Computed values

free-standing (010) slab of polar orthorhombic (Pca21) HfO2 with 6 cation layers, c-axis polarization, 4 H2O added to each side of the slab, in-plane cell area 26 Å²
functional: r²SCAN+rVV10
remark: the same calculation in HSE06 missed its lab check; some molecules are loosely bound and turn easily; sensitive to the arrangement of H; the k-mesh can miss a band edge
ionisation energy (from the bulk band edge, mean of both faces): 7.85 eV

free-standing (001) slab of polar orthorhombic (Pca21) ZrO2 with 6 cation layers, polar axis c, 1×2 cell, with 2 × (OH⁻ added on the positive face and H⁺ added on the negative face), doped with 2 N for O and 1 O vacancy per 53 Å² cell, dopants in the outermost cation layer at the polarization's positive face
functional: one-shot HSE06 on r²SCAN+rVV10 orbitals and geometries
remark: not checked against measurements; includes a lasting rearrangement of the host; sensitive to the arrangement of H; the k-mesh can miss a band edge
ionisation energy (polarization's positive face): 7.49 eV
ionisation energy (polarization's negative face): 5.98 eV
electron affinity (polarization's positive face): 2.85 eV
electron affinity (polarization's negative face): 1.33 eV
computed band gap (counting any surface states): 4.65 eV

free-standing (111) slab of polar orthorhombic (Pca21) Hf0.5Zr0.5O2 with 5 cation layers, polar axis: c, ordering: alternate Hf and Zr planes, adsorbate loading per face: 4 HF per 45 Å²
functional: one-shot HSE06 on r²SCAN+rVV10 orbitals and geometries
remark: not checked against measurements; some molecules are loosely bound and turn easily; sensitive to the arrangement of H; the k-mesh can miss a band edge
ionisation energy (polarization's positive face): 5.93 eV
ionisation energy (polarization's negative face): 9.17 eV
electron affinity (polarization's positive face): 1.30 eV
electron affinity (polarization's negative face): 4.53 eV
computed band gap (counting any surface states): 4.64 eV

free-standing (001) slab of polar orthorhombic (Pca21) HfO2 with 6 cation layers, polar axis c, 1×2 cell, with 2 × (OH⁻ added on the positive face and H⁺ added on the negative face), doped with 1 Al for Hf and 1 F for O per 52 Å² cell, dopants in the middle layers
functional: one-shot HSE06 on r²SCAN+rVV10 orbitals and geometries
remark: not checked against measurements; sensitive to the arrangement of H; the k-mesh can miss a band edge
ionisation energy (polarization's positive face): 7.71 eV
ionisation energy (polarization's negative face): 6.60 eV
electron affinity (polarization's positive face): 2.43 eV
electron affinity (polarization's negative face): 1.32 eV
computed band gap (counting any surface states): 5.29 eV

free-standing (01-11) film of 6 cation layers cut from hexagonal (P-3m1) La2O3, 3 H2O adsorbed per side per 55 Å², (2×1) surface unit cell, indices of the 3.9 × 3.9 × 6.1 Å bulk cell
functional: r²SCAN+rVV10
remark: not checked against measurements; sensitive to the arrangement of H; the k-mesh can miss a band edge
ionisation energy (mean of both faces): 5.47 eV
electron affinity (mean of both faces): 1.23 eV
computed band gap (counting any surface states): 4.24 eV

a free-standing (101) film of 6 cation layers cut from rutile (P42/mnm) GeO2, 2×1 cell, with 5 H2O taken up on each face per 46 Å² cell
functional: r²SCAN+rVV10
remark: the same calculation in HSE06 missed its lab check; some molecules are loosely bound and turn easily; sensitive to the arrangement of H; the k-mesh can miss a band edge
ionisation energy (from the bulk band edge, mean of both faces): 6.95 eV

a free-standing (100) film of 6 cation layers cut from polar orthorhombic (Pca21) ZrO2, polar axis c, 1×2 cell, bare, doped with 2 Y for Zr and 1 O vacancy per 51 Å² cell, dopants in the middle layers
functional: r²SCAN+rVV10
remark: not checked against measurements; the doped film is only metastable; the k-mesh can miss a band edge
ionisation energy (face with the higher vacuum level): 7.58 eV
ionisation energy (face with the lower vacuum level): 7.25 eV
electron affinity (face with the higher vacuum level): 3.88 eV
electron affinity (face with the lower vacuum level): 3.54 eV
computed band gap (counting any surface states): 3.70 eV

free-standing wurtzite (P6_3mc) ZnO(11-20) slab with 6 cation layers, clean surface
functional: one-shot HSE06 on r²SCAN+rVV10 orbitals and geometries
remark: not checked against measurements; the k-mesh can miss a band edge
ionisation energy (mean of both faces): 7.32 eV
electron affinity (mean of both faces): 4.36 eV
computed band gap (counting any surface states): 2.96 eV

free-standing brookite TiO2(001) slab with 6 cation layers, indices for (a, b, c) = (9.2, 5.4, 5.1) Å, 2 NH3(ads) per 50 Å² on each side
functional: r²SCAN+rVV10
remark: the same calculation in HSE06 missed its lab check; sensitive to the arrangement of H; the k-mesh can miss a band edge
ionisation energy (from the bulk band edge, mean of both faces): 6.16 eV

free-standing wurtzite (P6_3mc) GaN(0001) slab with 2 cation layers, 2×2 slab, positive and negative faces covered with OH⁻ and H⁺, respectively, at 3 per 35 Å² each
functional: r²SCAN+rVV10
remark: the same calculation in HSE06 missed its lab check; sensitive to the arrangement of H; the k-mesh can miss a band edge
ionisation energy (from the bulk band edge, polarization's positive face): 6.81 eV
ionisation energy (from the bulk band edge, polarization's negative face): 4.48 eV

unsupported ultrathin film of alpha-phase Ga2O3 (corundum, R-3c) consisting of 3 cation layers parallel to (11-20), orientation given in the axes of a 5.0 × 5.0 × 13.4 Å cell, both faces clean
functional: HSE06 on r²SCAN+rVV10 geometries
remark: not checked against measurements; it may have no barrier to the lower form; only metastable; the k-mesh can miss a band edge
ionisation energy (mean of both faces): 8.16 eV
electron affinity (mean of both faces): 4.92 eV
computed band gap (counting any surface states): 3.25 eV